Calculated properties

When intermediate 2 of Si(OH)₃-N(SiH₃)₂ + H2O (Si–N scission, H₂SO₄-assisted, aqueous, silicon nitride cluster model) (3 further explicit waters, etchant at 1 mol/L, its parts already together, associative path; at this point: adduct) is calculated with B3LYP-D4/C-PCM, the Si–N distance to the leaving group is 2.063 Å.
When an O atom (neighbours Zn at 1.86 Å (which has 3 O), Ga at 1.94 Å (6 O), In at 2.14 Å (5 O); 3.13 Å from the defect) at an O vacancy (charge +1; the missing O was bonded to 1 In, 1 Ga and 1 Zn; nearest metals Ga at 1.7 Å, Zn at 2.0 Å, In at 2.1 Å, In at 3.3 Å and Zn at 3.4 Å) in a-In–Ga–Zn–O with cation ratio In:Ga:Zn = 2:1:2 is calculated with LAK on r2SCAN geometries (remark: not checked against measurements; a learned potential made the glass; the structure isn't a minimum in HSE06; this form is never the stable one in HSE06), the ¹⁷O isotropic hyperfine coupling constant is -32.9 MHz, the principal ¹⁷O hyperfine coupling constant of smallest magnitude is -21.7 MHz, the principal ¹⁷O HFCC (middle in magnitude) is -21.8 MHz and the ¹⁷O hyperfine principal value (largest in magnitude) is -55.1 MHz.
When an O atom (bonded to 2 Ga; 3.83 Å from the defect) at an O vacancy holding two H (charge +2; as one H on metal and a hydroxyl; the missing O was bonded to 2 Ga and 1 Zn; nearest metals Ga at 1.8 Å, Ga at 1.9 Å, Zn at 2.3 Å, Zn at 2.7 Å and Zn at 3.6 Å) in amorphous Ga-Zn mixed oxide with a molar Ga-to-Zn ratio of 1:2 is calculated with r2SCAN meta-GGA (remark: such values missed their lab check; a learned potential made the glass), the ¹⁷O C_Q is -4.76 MHz and the EFG asymmetry parameter η is 0.84.
We ran HSE06 ΔSCF on r2SCAN+rVV10 geometries on a C atom (in C5MoO5; bonded to O and Mo; C-O 1.15 Å, C-Mo 1.96 Å) of the adsorbed product of the step Mo(CO)6 → Mo(CO)5* + CO on α-cristobalite SiO₂(101) slab with single (Q3) silanols at a coverage of 4.9 nm⁻² (coverage 0.61 per nm²) (remark: not checked against measurements; the product may have lower forms) and found that its core-level C 1s binding-energy shift (relative to C bonded to O and Mo in gaseous hexacarbonylmolybdenum) is -1.66 eV.
We ran HSE06 hybrid DFT on t-phase HfO₂ (P42/nmc) with 9.38% Be (cation-site basis) and 4.69% compensating O vacancies (O-site basis) (stress-free, one quasi-random Hf29Be3O61 cell) (remark: the same calculation in r2SCAN+rVV10 missed its lab check; the tetragonal cell is distorted, and is tetragonal only on average) and found that its average clamped static dielectric constant is 26.9, its smallest principal component of the clamped static dielectric tensor is 19.2, its intermediate principal static κ at fixed strain is 23.0 and its largest principal low-frequency dielectric constant, clamped (fixed strain) is 38.5.
When the gas-phase ion-pair formation e⁻ + GeEtCl2 → GeCl2⁻ + C2H5⁺ + e⁻ is calculated with PBE0-D3(BJ)//ωB97X-D3(BJ) (remark: not checked against measurements), the thermodynamic threshold energy at 0 K is 7.88 eV.
We ran r2SCAN on r2SCAN+rVV10 geometries on a Mo atom (bonded to 2 O and 2 Cl, and to 2 O of the surface) of intact adsorbed MoO2Cl2 on amorphous InGaZnO4 with 6.9 OH per nm² (coverage 0.86 per nm²) (remark: one small patch, and a learned potential made the glass; the surface is metastable, as it has a lower form; partly dissociated, with a bond stretched by over 18%; at best metastable, as a reacted form is lower; a bond of the surface opens) and found that its Bader charge on Mo in the ground state is 2.62 e.
We ran r2SCAN+rVV10 on MoO2Cl2 adsorbed on a full inhibitor layer of hexamethyldisilazane (bound by SiMe3(NHSiMe3) → Si2C6H18N* + ½ H2; 1.7 per nm²) on bare TiN(100) slab (1.78 nm² cell) (remark: its electronic state is in doubt) and found that its minimum Mo(molecule)–N(surface) distance is 2.21 Å, its minimum O(molecule)–Ti(surface) distance is 1.91 Å, its z(Mo, precursor) − z(top heavy atom, undisturbed layer) is -2.9 Å and its sum of the Bader net atomic charges over the adsorbed molecule is -1.42 e.
We ran PBEsol on r2SCAN+rVV10 geometries on the rutile phase of TiO₂ ((111) film clamped to the lattice of IrO2, space group C2/m, the ideal rutile cell's axes a ≤ b) (remark: this method missed its lab check; its symmetry isn't settled) and found that its clamped-ion permittivity ε_∞,a is 7.21, its electronic dielectric constant ε_∞ along b is 7.21 and its optical dielectric constant along the c axis is 8.54.
When NCC⁻ formation from gaseous HC₃N by electron-induced dipolar dissociation with loss of CH⁺ (parent molecule: cyanoacetylene) is calculated with CCSD(T)//ωB97X-D3(BJ) (remark: not checked against measurements), the thermodynamic threshold energy at 0 K is 17.03 eV.
When a Si atom (bonded to 4 O at 1.62 to 1.64 Å; 5.4 Å from the defect's centre; 4.0 Å into the amorphous SiO2 from the interface) at interstitial H (charge +1; 4.7 Å into the amorphous SiO2 from the interface) in a stack of SiO2 on Si(001) under 1.5% biaxial tension is calculated with HSE06 ΔSCF (remark: atoms' shifts narrowly missed their lab check; one small model of the interface; the frozen core made Si's shifts 12% too large in test molecules), the ΔBE (Si 2p, same atom, with defect minus without) is 0.53 eV.
We ran LAK on BCLuNi in No. 129 (r2SCAN structure) and found that its average carrier speed at the Fermi level is 6.00 ×10⁵ m/s.
When boron-site chromium (Cr_{B}) in cubic boron monoarsenide in No. 216 (charge +1, 2 unpaired electrons, no free-carrier scattering, 1e20 defects/cm³) is calculated with r2SCAN + T-matrix and Boltzmann transport (remark: this method missed its lab check on dopants that give free carriers; leaves out scattering by the defect's spin or reorientation), the mean defect-induced phonon scattering rate at 1.5 THz is 0.91 ns⁻¹, the mean defect-induced phonon scattering rate at 2 THz is 4.1 ns⁻¹, the mean defect-induced phonon scattering rate at 3 THz is 260 ns⁻¹, the mean defect-induced phonon scattering rate at 4 THz is 100 ns⁻¹, the mean defect-induced phonon scattering rate at 6 THz is 75 ns⁻¹ and the mean defect-induced phonon scattering rate at 8 THz is 53 ns⁻¹.
When the reaction cyclo[C(CHC)CHCHCHCH]* → cyclo[C(CHC)CCHCHCH]* + H* on Al-terminated RuAl(100) is calculated with harmonic transition-state theory on r2SCAN+rVV10//rev-vdW-DF2 (remark: the same calculation in rev-vdW-DF2 missed its lab check on barriers; the program warned about an electronic state), the log10(k_1/s⁻¹), forward step, T = 200 °C is -2.7, the log10(k_1/s⁻¹), forward step, T = 300 °C is -0.1, the log10(k_1/s⁻¹), forward step, T = 400 °C is 1.8 and the log10 of the reverse rate constant in s⁻¹ at 300 °C, per site at unit coverages is 4.5.
When Si(CH3)3 adsorbed on Ru(0001) is calculated with r2SCAN+rVV10//rev-vdW-DF2 (remark: the same calculation in rev-vdW-DF2 missed its lab check), the ΔE_f (vs. CH₄(g), SiH₄(g), H₂(g)) is -0.76 eV.
When a shorted capacitor of polar (Pca21) ZrO2 (111) between Si-ended CoSi2(111) electrodes (6 cation planes thick, fluorite-type CoSi2 strained to fit the film, abrupt single-domain model, polarization counted from cubic fluorite) is calculated with LDA on r2SCAN+rVV10 geometries (remark: the same calculation in HSE06 missed its lab check), the electron injection barrier at the electrode from which the polarization points away is 1.06 eV, the electron barrier height for polarization directed toward the interface is 1.17 eV, the p-type Schottky barrier with polarisation pointing away from the interface is 2.75 eV and the p-type Schottky barrier with polarisation pointing towards the interface is 2.64 eV.
We ran ωB97M-V//ωB97X-D3(BJ) on gaseous GeF2Br⁺ (cation of: bromodifluorogermyl radical) and found that its spin multiplicity of the lowest electronic state is 1.
We ran RPBE//PBE0-D3(BJ) on the gas-phase reaction CH3C(NH)NH2 → NH2CNH + CH3 (remark: not checked against measurements) and found that its ΔH_r(T = 298 K) is 330.4 kJ/mol.
When Sr₃Tl₅ in No. 63 (r2SCAN structure, axes b < a < c) is calculated with r2SCAN meta-GGA, the areal ballistic conductance for transport normal to the (111) plane is 0.248 ×10¹⁵ S/m².
We ran ωB97M-V//ωB97X-D3(BJ) on gaseous Ge(NH2)3 (name: triamidogermanium) and found that its N 2p character of the excess-electron orbital in the relaxed anion is 38 %, its Ge 4p character of the excess-electron orbital in the relaxed anion is 33 %, its Ge 4s character of the excess-electron orbital in the relaxed anion is 20 %, its H 1s character of the excess-electron orbital in the relaxed anion is 4 %, its proportion of the added electron's orbital lying outside the occupied shells of the free atoms at the optimized anion geometry is 5 % and its √⟨r²⟩ of the excess-electron orbital at the anion's equilibrium structure is 2.1 Å.
We ran r2SCAN+rVV10 on a polar o-phase (Pca21) ZrO₂ (110) film with 8 layers of metal ions and vacuum on both sides (polar axis c, 1×2 cell, bare) (remark: not checked against measurements) and found that its mean bond distance from surface O to its 2 nearest-neighbor cations is 2.01 Å, its avg. Bader charge of surface O (CN = 2) is -1.26 e, its mean bond distance from surface O to its 3 nearest-neighbor cations is 2.12 Å and its avg. Bader charge of surface O (CN = 3) is -1.32 e.
We ran scalar-relativistic LDA on a pair of neutral Ne and Ti atoms in vacuum (lowest electronic state found, relative to the separate atoms) (remark: not checked against measurements) and found that its potential energy of interaction with the atoms 0.9 Å apart is 66.32 eV, its potential energy of interaction with the atoms 1 Å apart is 43.86 eV, its potential energy of interaction with the atoms 1.1 Å apart is 28.45 eV, its potential energy of interaction with the atoms 1.2 Å apart is 18.02 eV, its potential energy of interaction with the atoms 1.3 Å apart is 11.22 eV and its potential energy of interaction with the atoms 1.4 Å apart is 6.913 eV.
We ran RPBE on Au (gold) in No. 225 and found that its E_coh per atom is 2.46 eV atom⁻¹. Measurements on Au (Fm-3m) find a cohesive energy of 364.7 kJ/mol.
When a Si atom (in SiH3; bonded to 3 H, and to Si of the surface) of reacted Si2H6 (split into ClH3Si (with Cl from the slab, with no bond to the surface) and SiH3 (on Si)) on Si(100)-(2×1):Cl with Cl–Si–Si–Cl dimers (coverage 0.85 per nm²) is calculated with HSE06 ΔSCF on r2SCAN+rVV10 geometries (remark: its lab check passed, but had no case like this; other products may be lower), the Si 2p3/2 core-electron binding energy (CEBE) from the adsorbate-free substrate's vacuum level on a scale anchored to one measured line is 105.38 eV and the Si 2p3/2 core-level shift with respect to the substrate line is 0.31 eV.